Computed values

ring-C6 adsorbed on Al/Rh-terminated RhAl(110), ring-C6: a ring of bare carbon atoms by RPBE//rev-vdW-DF2 (remark: the same calculation in rev-vdW-DF2 missed its lab check) => ΔEf [CH₄(g)/H₂(g) reference] 14.76 eV
wet chemical oxidation of the In-As bond in InAs (cluster model In(OH)₂(H₂O)-AsH₂) by aqueous Cl₂, 3 further explicit waters, etchant at 1 mol/L, multistep oxidation by LC-ωPBE-D3(BJ)/SMD//B3LYP-D4 (remark: this method missed its lab check; the change with temperature is unreliable; the metal has fewer neighbors than in many solids, so may react far more easily than its film; the metal may hold too few waters; ωB97M-V's barriers on metals are below measured ones) => lg(k/s⁻¹) per bond from Eyring theory at 80 °C and c(etchant) = 1 mol/L 5.7
the reaction SiClI2* → SiClI* + I* on Mo/Si-terminated tetragonal MoSi2(110) by harmonic transition-state theory on optB88-vdW//rev-vdW-DF2 (remark: the same calculation in rev-vdW-DF2 missed its lab check on barriers; further bonds break past the saddle) => log10 of the forward rate constant in s⁻¹ at 200 °C 11.3, log10 of the forward rate constant in s⁻¹ at 300 °C 11.5, log10 of the forward rate constant in s⁻¹ at 400 °C 11.6, log10 of the site-normalized backward rate constant in s⁻¹ at unit coverages, 300 °C 12.7
sapphire (Al₂O₃), beryllium on the aluminum site, charge +3, Be relaxed off the site, no free-carrier scattering, 1e20 defects/cm³ by HSE06 (partly with r2SCAN force constants) + T-matrix and Boltzmann transport (remark: the same calculation in r2SCAN missed its lab check on dopants that give free carriers; the defect's scattering is probably a little low) => lattice thermal conductivity perpendicular to the c axis at 300 K 27.4 W m-1 K-1, lattice thermal conductivity along the c axis at 300 K 28.7 W m-1 K-1
the reaction MoCp2* → Mo(Cp)* + (Cp)* on Mo(111) by harmonic transition-state theory on RPBE//rev-vdW-DF2 => log10 of the forward rate constant in s⁻¹ at 200 °C 7.6, log10 of the forward rate constant in s⁻¹ at 300 °C 8.6, log10 of the forward rate constant in s⁻¹ at 400 °C 9.2, log10 of the site-normalized backward rate constant in s⁻¹ at unit coverages, 300 °C -2.6
α-quartz SiO2 (P3221), C on Si's site next to interstitial H, charge +1, atom: O with 1 H at 0.97 Å and 1 Si at 1.63 Å, 1.0 Å from the defect by r2SCAN ΔSCF (remark: such values missed their lab check) => O 1s BE shift vs. pristine crystal 1.01 eV, initial-state contribution to the O 1s core-level shift relative to the perfect crystal 0.78 eV, final-state term of the O 1s CLS (referenced to the defect-free bulk) 0.23 eV
cubic Sc₂O₃ (Ia3̄), magnesium on the scandium site, charge -1, on the Sc site with 6 O at 2.12 Å, atom: Sc with 6 O at 2.08 to 2.17 Å, 3.2 Å from the defect by HSE06 ΔSCF on r2SCAN geometries (remark: such values missed their lab check, which had only other elements) => Sc 2p XPS chemical shift vs. the equivalent site in the defect-free crystal -0.34 eV, Sc 2p core-level binding energy shift relative to the average over Sc sites in the perfect crystal -0.37 eV
Rh(cyclo[C(CH2)CHCHCHCH])(chd) adsorbed on Rh(211), chd: 1,3-cyclohexadiene by optB88-vdW//rev-vdW-DF2 (remark: the same calculation in rev-vdW-DF2 missed its lab check; a bond is so stretched that an adsorbate may be little more than its pieces) => formation energy (reference species: Rh(s), CH₄(g), H₂(g)) 9.00 eV
a-InGaZnO₄ (low density, 5.53 g/cc), In atom (bonded to 5 O; 2.70 Å from the defect) at interstitial H (charge -1; as a hydroxyl; nearest metals Ga at 2.4 Å, In at 2.6 Å, In at 2.7 Å, Ga at 2.7 Å and Ga at 2.9 Å) by DFT (r2SCAN) (remark: not checked against measurements; a learned potential made the glass; metals trap two of the electrons, and in HSE06 such forms are almost never as stable as charge +1; without the cell's charged background, about 0.2 eV higher per unit of positive charge; with the core hole its sign may differ) => initial-state In 1s core-level binding energy shift relative to the In average in the defect-free film -0.21 eV, initial-state ΔBE(In 1s) vs. the same atom without the defect 0.05 eV
gas-phase dissociative electron attachment e⁻ + Si(NMe2)(OEt) → Si(OEt) + NMe2⁻ by r2SCAN-D4//ωB97X-D3(BJ) (remark: not checked against measurements) => thermochemical threshold at 0 K 3.32 eV
adsorbed cyclo[CH₂CH₂CH₂CH₂CHCH] on the Si-terminated Mo₃Si(110) surface by optB88-vdW//rev-vdW-DF2 (remark: the same calculation in rev-vdW-DF2 missed its lab check on binding energies) => ΔG_ads (harmonic approximation, 200 °C, 10 Pa) 0.51 eV, ΔG_ads (harmonic approximation, 300 °C, 10 Pa) 0.76 eV, ΔG_ads (harmonic approximation, 400 °C, 10 Pa) 0.99 eV
gas-phase DI channel e⁻ + ZrCl₃(NH₂) → 2e⁻ + ZrCl₂(NH₂)⁺ + Cl by r2SCAN-D4//ωB97X-D3(BJ) (remark: not checked against measurements) => thermochemical threshold at 0 K 12.07 eV
one H₂O molecule + free-standing holey graphene (ten-atom vacancy of two fused rings, 8 rim atoms each decorated with a single H) by r2SCAN+rVV10 (remark: r2SCAN+rVV10 missed its lab check on the few such cases measured) => physical adsorption energy (negative = energetically favorable) -0.370 eV, energy barrier Eb for crossing the membrane from the physisorption well 0.277 eV
gaseous SeF5, name: selenium pentafluoride by r2SCAN-D4//ωB97X-D3(BJ) (remark: not checked against measurements) => first vertical ionization energy 12.11 eV, first adiabatic ionization energy 10.94 eV, VEA 3.75 eV, anion vertical detachment energy 5.60 eV
tetragonal CuAl₂ (I4/mcm), one P atom captured by the Al monovacancy, P next to 2 Cu and 4 Al, including the vacancy's formation, P taken from P2 gas, removed Al referred to the pure element by PBEsol on rescaled r2SCAN geometries (remark: not checked against measurements) => solution energy E_sol excluding zero-point energy -0.66 eV, ZPE-corrected solution energy (ZPE from r2SCAN) -0.63 eV
bare monoclinic HfO2(-111), C atom (bonded to 3 H and Ga, and to Hf of the surface) of intact adsorbed GaMe3, coverage 0.76 per nm² by r2SCAN ΔSCF on r2SCAN+rVV10 geometries (remark: its lab check passed, but had no case like this) => BE(C 1s) relative to E_vac of the surface prior to adsorption (single-line experimental calibration) 288.63 eV
wet-etch step in which HF and H₃O⁺ in water jointly break the Si-N bond of the SiBN cluster model Si(NH₂)₃-NHBH₂, 3 further explicit waters, etchant at 1 mol/L, its parts already together, associative path by ωB97M-V/SMD//B3LYP-D4 (remark: this method missed its lab check; the change with temperature is unreliable; probably overstates the barrier, as another protonated group would leave first; ωB97M-V's Si-N barriers are far below those from measured etch rates) => Gibbs free energy of activation ΔG‡ at 80 °C for the greatest climb from the reactants or any previously reached minimum 118.7 kJ/mol, decadic logarithm of the Eyring–Polanyi rate per bond in s⁻¹ at 80 °C with the pre-formed etchant complex at 1 mol dm⁻³ -4.7
[In(NH₃)₄(H₂O)₂]³⁺(aq), octahedral, singlet by B3LYP-D4/C-PCM with no outer waters => highest harmonic vibrational frequency 3810 1/cm
fluorinated beta-Ga₂O₃(010), 11.6 F/nm², ligand transfer F* + Al(CH3)3 → CH3* + AlF(CH3)2, which hands CH3 to a top Ga atom (originally bonded to 3 F and 2 O; already with 2 CH3 in place of as many F; already 2.8 Å from its original site), 1.37 nm² cell by r2SCAN+rVV10 (remark: a surface atom is also pulled from its site; other bonds change too; the surface is metastable, as it has a lower form) => ZPE correction to the reaction energy (separated reactants → separated products) 0.04 eV
polar orthorhombic (Pca21) Hf0.25Zr0.75O2 with Sr on 3.12% of the cation sites and compensating vacancies on 1.56% of the O sites, stress-free, one quasi-random Zr24Hf7SrO63 cell, single domain, axis 1 the long one and 3 along the polarization as counted from fluorite by hybrid DFT (HSE06) (remark: not checked against measurements) => stiffness tensor element c44 87 GPa, stiffness tensor element c55 76 GPa, stiffness tensor element c66 112 GPa
reaction Ta(CO)* → Ta* + CO* on Al-terminated Al₃Ta(110) by rev-vdW-DF2 => Ta-C separation at the saddle point for the dissociating bond 3.27 angstrom, rigid-slab imaginary frequency at the first-order saddle point, given as a positive number 86 1/cm, Bader charge on the adsorbate in the transition state (net) -1.13 e, ZPE(TS) − ZPE(reactant state) -0.04 eV
(0001)-oriented cobalt with a clean surface, etch step Cl2(g) → 2 Cl (each on 3 Co) (Cl2 breaking its Cl-Cl bond), 0.84 nm² cell by r2SCAN+rVV10 (remark: not checked against measurements) => reaction energy ΔEr from the isolated reactants to the product -5.27 eV
layered hexagonal GaN doped with 25 cat% Sc, held flat, clamped to the wurtzite phase's (0001) plane at -2% biaxial strain, one quasi-random Ga36Sc12N48 cell by DFT (PBEsol) (remark: not checked against measurements) => a-axis lattice constant 3.203 angstrom, cell parameter c 5.153 angstrom
cubic Laves phase NbBe₂, r2SCAN structure by DFT (PBEsol) => ρ₀λ figure of merit in the constant-mean-free-path approximation 18.3 ×10⁻¹⁶ Ω m²
layered hexagonal (held flat) AlN with Ca on 4.17% of the cation sites and O on 4.17% of the anion sites, stress-free, one quasi-random Al46Ca2N46O2 cell by HSE06 on r2SCAN+rVV10 geometries (remark: not checked against measurements) => total energy difference with respect to the wurtzite phase 210.6 meV per formula unit
gas-phase dissociative electron attachment e⁻ + GaCl(OMe) → GaCl + OCH3⁻ by ωB97M-V//ωB97X-D3(BJ) (remark: not checked against measurements) => thermochemical threshold at 0 K -0.12 eV
amorphous In-Ga-Zn oxide (In:Ga:Zn = 2:1:2), O atom (of a hydroxyl; neighbours In at 2.16 Å (which has 6 O), In at 2.31 Å (6 O); H at 0.969 Å; 0.97 Å from the defect) at interstitial H (charge +1; as a hydroxyl; nearest metals In at 2.6 Å, In at 2.7 Å, Zn at 2.7 Å, Zn at 2.8 Å and Zn at 3.0 Å), 1 eV broadening, energy scale calibrated to ZnO's measured peak by LAK with a full core hole on r2SCAN geometries (remark: not checked against measurements; a learned potential made the glass) => cross section at the 1st of 3 maxima in the O K-edge NEXAFS spectrum 1.45 Mb, O K-edge absorption cross section at the 2nd of 3 peaks 0.77 Mb, peak absorption cross section σ_peak at the oxygen K edge (3rd peak out of 3) 0.61 Mb
gas-phase ion-pair formation e⁻ + MgH(iPr) → Mg(iPr)⁺ + H⁻ + e⁻ by PBE0-D3(BJ)//ωB97X-D3(BJ) (remark: not checked against measurements) => thermochemical threshold at 0 K 8.46 eV
gas-phase dissociative ionization e⁻ + GeH(NMe2) → Ge(NMe2) + H⁺ + 2 e⁻ by PBE0-D3(BJ)//ωB97X-D3(BJ) (remark: not checked against measurements) => thermochemical threshold at 0 K 16.47 eV
loss of one I from SiI₂OC(CH₃)(CHC(CH₃)(O))* to form SiIOC(CH₃)(CHC(CH₃)(O))* and I* on Si-terminated NiSi₂(111) by r2SCAN+rVV10//rev-vdW-DF2 (remark: not checked against measurements) => ΔrE for separately adsorbed species -0.31 eV
clean (0001) facet of Ru, reaction SiMe2Cl2 → C2H5Cl2Si* + H* (by C-H scission; SiMe2Cl2 = dichlorodimethylsilane), 1.01 nm² cell by r2SCAN+rVV10 => net Bader charge of the reacting Ru atom at the TS 0.04 e, net Bader charge of the reacting C atom at the TS -1.00 e, net Bader charge of the reacting H atom at the TS 0.00 e
SiO₂/Si(001) (model 2), O atom (bonded to 2 Si at 1.59 to 1.77 Å with an angle of 157°; 3.6 Å from the defect's centre; 1.9 Å into the amorphous SiO2 from the interface) at an O dangling bond (backed by one Si) (charge -1; 2.6 Å into the amorphous SiO2 from the interface) in a stack by HSE06 ΔSCF (remark: atoms' shifts narrowly missed their lab check; one small model of the interface) => ΔEB(O 1s) referenced to the average line position inside the a-SiO₂ layer without the defect -2.32 eV